Formula; Symmetry; Method; Remark; Result
Pd3Au2Sn8; Cmmm; r²SCAN; -; "spectral reflectance R(λ) at 450 nm 57 %; spectral reflectance R(λ) at 550 nm 69 %; spectral reflectance R(λ) at 633 nm 75 %; spectral reflectance R(λ) at 650 nm 76 %"
LaMgAl; P63mc; r²SCAN; -; "absorptive part of the interband relative permittivity at 0.5 eV 42; absorptive part of the interband relative permittivity at 0.75 eV 51; absorptive part of the interband relative permittivity at 1 eV 42; absorptive part of the interband relative permittivity at 1.25 eV 25; absorptive part of the interband relative permittivity at 1.5 eV 22; absorptive part of the interband relative permittivity at 2 eV 21"
PdAg₇; Fm3̄m; r²SCAN; -; "CIELAB lightness 89; CIELAB red-green coordinate a* 0.00; CIELAB b* 7; chroma C* 7"
Hg₃PI₃; Pm; r2SCAN+rVV10; -; "electron effective mass mn* (density of states) 0.17 mₑ; conduction-band effective DOS at 300 K 1.7e+18 cm^-3; spacing of the two lowest CBs 0.80 eV; mh* 1.4 mₑ; valence-band density-of-states effective mass 2.2 mₑ; valence-band effective DOS at 300 K 8e+19 cm^-3"
CsNaBr₂; P4/nmm; r2SCAN+rVV10; -; "electron effective mass mn* (density of states) 0.36 mₑ; conduction-band effective DOS at 300 K 5.5e+18 cm^-3; spacing of the two lowest CBs 0.86 eV; mh* 1.4 mₑ; valence-band density-of-states effective mass 7.2 mₑ; valence-band effective DOS at 300 K 4.8e+20 cm^-3"
Ca₂Mg₅P₃N₂; I4/mmm; r²SCAN; -; "absorptive part of the interband relative permittivity at 3 eV 2.4; absorptive part of the interband relative permittivity at 5 eV 8.7"
Ca₂MgO₃; P3̄m1; r2SCAN shifted to the HSE06 gap; -; "direct absorption onset at α = 1 μm⁻¹ 6.03 eV; theoretical absorption onset energy minus bandgap 0.30 eV; direct absorption onset at α = 10 μm⁻¹ 6.09 eV; optical absorption coefficient for vertical transitions at a wavelength of 589 nm 0.00 per μm; η_max of an ideal 0.5 μm thick solar cell (direct transitions only) 0.0 %"
VMo; Imma; r²SCAN; -; "magnitude of CQ(Mo) 0.719 MHz; highest Mo NQR frequency 0.192 MHz"
C₁₄H₁₅BrClN₃O₃; P1̄; r²SCAN; -; r2SCAN-calculated gap in the absence of spin-orbit effects 1.17 eV
AgP₂; P2₁/c; r²SCAN; -; "P–P nearest-neighbor distance 2.20 angstrom; closest Ag–P contact distance 2.50 angstrom"
Y₂RhIr₃Si₄; P4̄m2; r²SCAN; metallic, and in good metals electrons carry most of the heat; "bulk/shear modulus ratio 1.64; longitudinal acoustic velocity 5.79 km/s; transverse acoustic velocity 3.36 km/s; average sound velocity 3.72 km/s; Debye temperature θD 437 K; κL,min 1.1 W/mK"
Mg₄Rh₇Sb₆; Im3̄m; r²SCAN; -; "Rh 4d partial density of states at the Fermi level per eV per Rh atom 0.34; Sb 5s partial density of states at the Fermi level per eV per Sb atom 0.043; Sb 5p partial density of states at the Fermi level per eV per Sb atom 0.20"